DFT results

According to r2SCAN+rVV10//rev-vdW-DF2, solid Ir(C6H10)(C5H5) (C6H10 has SMILES C=CCCC=C) (molecular crystal, space group Pc, 2 formula units per primitive cell, hypothetical packing copied from the Co analogue, an ordered model of a disordered crystal) (remark: the same calculation in rev-vdW-DF2 missed its lab check on differences between like compounds) has a magnitude of the static lattice energy (vibrations neglected) of 95.1 kJ/mol and a ΔH_subl at 298 K (est., static energy less 2RT) of 90.1 kJ/mol. At the PBE0-D3(BJ)//ωB97X-D3(BJ) level, gaseous FeH(CO)3 (name: tricarbonylhydridoiron) (remark: not checked against measurements; a ground state's spin is unsure) shows a VDE of the anion of 2.83 eV.